Computed values

MgZnGa₅ intermetallic (No. 123) / r2SCAN / average QTAIM charge of Mg: 1.57 e / average QTAIM charge of Zn: -0.02 e / average QTAIM charge of Ga: -0.31 e
Ba₆Bi₂PS (No. 14) / r2SCAN+rVV10 / average QTAIM charge of Ba: 1.22 e / average QTAIM charge of Bi: -1.94 e / average QTAIM charge of P: -1.94 e / average QTAIM charge of S: -1.53 e
GdAuSe2 (P-421m) / r2SCAN / average QTAIM charge of Gd: 1.85 e / average QTAIM charge of Au: -0.11 e / average QTAIM charge of Se: -0.87 e
Sr₂Ca₂Zn₃Si₅ (strontium calcium zinc silicide) (No. 187) / r2SCAN / average QTAIM charge of Sr: 1.36 e / average QTAIM charge of Ca: 1.42 e / average QTAIM charge of Zn: -0.26 e / average QTAIM charge of Si: -0.96 e
C5H4N4O (P21/c) / r2SCAN+rVV10 / average QTAIM charge of C: 0.41 e / average QTAIM charge of H: 0.25 e / average QTAIM charge of O: -0.73 e / average QTAIM charge of N: -0.57 e
Ca₃Cu₂Zn₇ intermetallic (No. 166) / r2SCAN / average QTAIM charge of Ca: 1.32 e / average QTAIM charge of Cu: -0.39 e / average QTAIM charge of Zn: -0.46 e
Mg2CoGe (P63/mmc) / r2SCAN / average QTAIM charge of Mg: 1.50 e / average QTAIM charge of Co: -1.90 e / average QTAIM charge of Ge: -1.09 e
CsAgHgCl₄ (cesium silver mercury chloride) (No. 11) / r2SCAN+rVV10 / average QTAIM charge of Cs: 0.88 e / average QTAIM charge of Ag: 0.60 e / average QTAIM charge of Hg: 0.85 e / average QTAIM charge of Cl: -0.58 e
Y5PtSb2 (Pnma) / r2SCAN+rVV10 / average QTAIM charge of Y: 1.45 e / average QTAIM charge of Pt: -3.07 e / average QTAIM charge of Sb: -2.08 e
ZnCr₃O(PO₄)₃ (No. 11) / r2SCAN+U / average QTAIM charge of Zn: 1.47 e / average QTAIM charge of Cr: 1.96 e / average QTAIM charge of P: 3.89 e / average QTAIM charge of O: -1.46 e
BaScO(AsO₄) (No. 15) / r2SCAN / average QTAIM charge of Ba: 1.64 e / average QTAIM charge of Sc: 2.13 e / average QTAIM charge of As: 2.81 e / average QTAIM charge of O: -1.32 e
Ti17Al12 (I-43m) / r2SCAN / average QTAIM charge of Ti: 0.70 e / average QTAIM charge of Al: -0.99 e
Ni₃Ga₇ intermetallic (No. 229) / r2SCAN / average QTAIM charge of Ni: -0.62 e / average QTAIM charge of Ga: 0.26 e
terbium tantalate (TbTaO₄) (No. 15) / r2SCAN / average QTAIM charge of Tb: 2.27 e / average QTAIM charge of Ta: 2.95 e / average QTAIM charge of O: -1.31 e
Sr₂Ni₅Cu₅ intermetallic (No. 47) / r2SCAN / average QTAIM charge of Sr: 1.32 e / average QTAIM charge of Ni: -0.31 e / average QTAIM charge of Cu: -0.22 e
Zr₂Fe₃Ni intermetallic (No. 194) / r2SCAN / average QTAIM charge of Zr: 1.32 e / average QTAIM charge of Fe: -0.55 e / average QTAIM charge of Ni: -0.99 e
Zr₃Ga₅ intermetallic (No. 63) / r2SCAN / average QTAIM charge of Zr: 1.34 e / average QTAIM charge of Ga: -0.80 e
N₃S₄O₂F (No. 14) / r2SCAN+rVV10 / average QTAIM charge of N: -1.52 e / average QTAIM charge of S: 2.00 e / average QTAIM charge of O: -1.36 e / average QTAIM charge of F: -0.73 e
C₁₄H₂₀N₂O₃ (No. 5) / r2SCAN+rVV10 / average QTAIM charge of C: 0.23 e / average QTAIM charge of H: 0.11 e / average QTAIM charge of O: -1.10 e / average QTAIM charge of N: -1.06 e
KTlWS₄ (potassium thallium tungsten sulfide) (No. 11) / r2SCAN+rVV10 / average QTAIM charge of K: 0.83 e / average QTAIM charge of Tl: 0.71 e / average QTAIM charge of W: 1.80 e / average QTAIM charge of S: -0.83 e
Pd6Ge2S (P-62m) / r2SCAN / average QTAIM charge of Pd: -0.07 e / average QTAIM charge of Ge: 0.47 e / average QTAIM charge of S: -0.50 e
Ni₆SiTe₂ (No. 107) / r2SCAN / average QTAIM charge of Ni: -0.04 e / average QTAIM charge of Si: 0.44 e / average QTAIM charge of Te: -0.08 e
RbVO2(SeO4)·3H2O (P21) / r2SCAN / average QTAIM charge of Rb: 0.91 e / average QTAIM charge of V: 2.30 e / average QTAIM charge of H: 0.63 e / average QTAIM charge of Se: 2.98 e / average QTAIM charge of O: -1.11 e
Rb2Ca(CO3)2 (R-3m) / r2SCAN / average QTAIM charge of Rb: 0.87 e / average QTAIM charge of Ca: 1.66 e / average QTAIM charge of C: 2.35 e / average QTAIM charge of O: -1.35 e
Pb3AtBr5 (C2/m) / r2SCAN+rVV10 / average QTAIM charge of Pb: 1.17 e / average QTAIM charge of At: -0.41 e / average QTAIM charge of Br: -0.62 e
Na3Bi2Cl9 (P321) / r2SCAN+rVV10 / average QTAIM charge of Na: 0.90 e / average QTAIM charge of Bi: 1.75 e / average QTAIM charge of Cl: -0.69 e
C11H21NO4 (P21) / r2SCAN+rVV10 / average QTAIM charge of C: 0.39 e / average QTAIM charge of H: 0.08 e / average QTAIM charge of O: -1.21 e / average QTAIM charge of N: -1.24 e
YTi₆Ge₄ (yttrium titanium germanide) (No. 166) / r2SCAN / average QTAIM charge of Y: 1.62 e / average QTAIM charge of Ti: 0.92 e / average QTAIM charge of Ge: -1.78 e
La₂YInO₆ (lanthanum yttrium indium oxide) (No. 14) / r2SCAN / average QTAIM charge of La: 2.13 e / average QTAIM charge of Y: 2.18 e / average QTAIM charge of In: 1.94 e / average QTAIM charge of O: -1.40 e
Hf2GeSi (P21/m) / r2SCAN / average QTAIM charge of Hf: 1.38 e / average QTAIM charge of Ge: -1.33 e / average QTAIM charge of Si: -1.43 e
KNiAsF₆ (No. 143) / r2SCAN+U / average QTAIM charge of K: 0.92 e / average QTAIM charge of Ni: 1.48 e / average QTAIM charge of As: 2.06 e / average QTAIM charge of F: -0.74 e
RbSnSeS₂ (No. 2) / r2SCAN+rVV10 / average QTAIM charge of Rb: 0.83 e / average QTAIM charge of Sn: 1.58 e / average QTAIM charge of Se: -0.45 e / average QTAIM charge of S: -0.98 e